hydroxylated α-Al2O3(0001), with 15.3 bridging OH per nm², band of the Al-O stretch of OH bonded to two Al and Hf (mixed with the motion of the slab's own bonds; Hf-O stretch of OH bonded to Hf; one mode per cell) at the reacting site after the step O-HfCl3* + H2O → O-HfCl2(OH)* + HCl (earlier: HfCl4 binds at O-H and loses Cl as HCl), 1.4 nm² cell / r2SCAN+rVV10 (remark: not checked against measurements; the product may have lower forms; less sure, as it couples to atoms that were held) / IR intensity per cell from the dynamic dipole normal to the surface 0.1 km/mol
AlN(10-10), with one NH2 on each top Al and one H on each top N, band of the symmetric N-H stretch of weakly hydrogen-bonded NH2 bonded to Al (6 modes per cell) at the reacting site before the step N-H* + MoO2Cl2 → N-MoO2Cl* + HCl, 0.9 nm² cell / rev-vdW-DF2 (remark: not checked against measurements) / IR intensity per cell from the dynamic dipole normal to the surface 1.1 km/mol
α-cristobalite SiO2(101) with 4.9 single silanols per nm², band of the antisymmetric C-H stretch of CH3 bonded to N (the higher in wavenumber of 2 such; 3 modes per cell) at the reacting site before the step O-Hf(C5H5)(NMe2)2* → O-HfH(C5H5)(NMe2)* + MeN=CH2 (earlier: HfCp(NMe2)3 binds at O-H and loses NMe2 as HNMe2), 1.6 nm² cell / r2SCAN+rVV10 (remark: not checked against measurements) / IR intensity per cell from the dynamic dipole normal to the surface 5.0 km/mol
clean Si(111)-2×2 with adatoms, band of the bend of SiH bonded to four Si (2 modes per cell) at the reacting site after the step SiH3CH3(g) → SiH2CH3* + H* (at an adatom and the nearest rest atom (bare Si and bare Si)), cell covering 1.5 square nanometres / GGA-PBEsol (remark: not checked against measurements; the product may have lower forms) / IR intensity per cell from the dynamic dipole normal to the surface 0.0 km/mol
hydroxylated monoclinic HfO2(-111), with 2.3 terminal OH and 2.3 bridging OH per nm², band of the skeletal bend at Hf bonded to five O (mixed with the Hf-O stretch of O bonded to two Hf; skeletal bend at Hf bonded to seven O; the higher in wavenumber of 2 such; one mode per cell) at the reacting site after the step O-H* + Hf(OMe)4 → O-Hf(OMe)3* + MeOH, 1.3 nm² cell / GGA-PBEsol (remark: not checked against measurements; the product may have lower forms) / IR intensity per cell from the dynamic dipole normal to the surface 27 km/mol
Ge(100)-(2×1) surface made up of H–Ge–Ge–OH dimers with all OH groups on one side of the row, band of the rock of CH3 bonded to Si (mixed with the antisymmetric Si-C stretch of CH3 bonded to Si; the 3rd highest in wavenumber of 3 such; 3 modes per cell) at the reacting site after the step O-H* + SiMe3(NMe2) → O-SiMe3* + HNMe2, cell covering 1.3 square nanometres / r2SCAN+rVV10 (remark: not checked against measurements; this method's intensities are noisy on Si and Ge, and weak ones by twofold or more; the product may have lower forms) / IR intensity per cell from the dynamic dipole normal to the surface 0.4 km/mol
clean Si0.25Ge0.75(001)-2×1, band of the Si-H stretch of SiH3 bonded to Si (the lower in wavenumber of 2 such; one mode per cell) at the reacting site after the step Si2H6(g) → Si2H5* + H* (at the two atoms of one dimer (bare Si and bare Si)), cell covering 2.5 square nanometres / rev-vdW-DF2 (remark: not checked against measurements; the product may have lower forms) / IR intensity per cell from the dynamic dipole normal to the surface 41 km/mol
bare ruthenium (0001) substrate, band of the C-H stretch of CH3 bonded to N (the higher in wavenumber of 2 such; 2 modes per cell) at the reacting site before the step NMe2* + H* → HNMe2 (earlier: HNMe2 dissociates at a bond to H), cell covering 1.0 square nanometres / r2SCAN+rVV10 (remark: not checked against measurements) / IR intensity per cell from the dynamic dipole normal to the surface 27 km/mol
β-Si3N4(0001) surface terminated with 6.0 NH2 and 6.0 NH per nm², band of the antisymmetric C-H stretch of CH2 bonded to two C (mixed with the antisymmetric C-H stretch of CH2 bonded to C and Si; antisymmetric C-H stretch of CH3 bonded to C; one mode per cell) at the reacting site after the step N-H* + Si(nPr)Cl3 → N-Si(nPr)Cl2* + HCl, cell covering 1.5 square nanometres / GGA-PBEsol (remark: not checked against measurements; the product may have lower forms; rough, from few k-points) / infrared intensity per cell, sum of the two in-plane polarizations 1.9 km/mol
otherwise hydrogen-covered (11-20) face of 4H-SiC, band of the bend of SiH bonded to three C (6 modes per cell) at the reacting site before the step SiH4(g) → SiH3* + H* (at two bonded surface atoms (bare Si and bare C)), cell covering 1.1 square nanometres / r2SCAN+rVV10 (remark: not checked against measurements; less sure, as it couples to atoms that were held) / IR intensity per cell from the dynamic dipole normal to the surface 18 km/mol
GaAs(100)-(2×2), ending in As dimers with one H each, band of the As-H stretch of AsH bonded to As and two Ga (4 modes per cell), cell covering 1.3 square nanometres / rev-vdW-DF2 (remark: not checked against measurements) / IR intensity per cell from the dynamic dipole normal to the surface 42 km/mol
amorphous Si2N2O slab bearing 1.7 NH2, 3.4 OH and 3.4 NH per square nanometer of surface, band of the O-H stretch of hydrogen-bonded OH bonded to Si (mixed with the N-H stretch of hydrogen-bonded NH bonded to two Si; the lower in wavenumber of 2 such; one mode per cell), cell covering 1.2 square nanometres / GGA-PBEsol (remark: not checked against measurements; one small patch, and a learned potential made the glass; rough, from few k-points) / infrared intensity per cell, sum of the two in-plane polarizations 1100 km/mol